1. 3C polytype of SiC (F-43m) with gallium substituting for 3.12% of the carbon at a dopant density of 1.5×10²¹ cm⁻³, periodic array of neutral dopants, at the undoped r2SCAN lattice, no spin-orbit coupling: TASK on r2SCAN geometries (remark: not checked against measurements; the valence band edge is ill-defined) theoretical mean energy of the lowest majority-spin impurity band in the gap (above the valence band edge) 0.63 eV, theoretical bottom of the lowest majority-spin impurity band in the gap (above the valence band edge) 0.43 eV, theoretical top of the lowest majority-spin impurity band in the gap (above the valence band edge) 1.12 eV, electron filling of the lowest-lying majority-spin impurity band within the bandgap 100 %, share on Ga of the lowest majority-spin impurity band in the gap 31 %, share on Ga's neighbors of the lowest majority-spin impurity band in the gap 25 %